Computed values

* Fr2NbF6 [P-3m1], Nb_i (q = 0), 27-atom supercell: HSE06 D(E) averaged from about 0.4 eV below to about 0.4 eV above EF 0.297 states/eV per atom
* Cu3Au-type VIr3, Sb_V, substituted fraction x = 1/8: r2SCAN D(E) averaged from about 0.4 eV below to about 0.4 eV above EF 0.561 states/eV per atom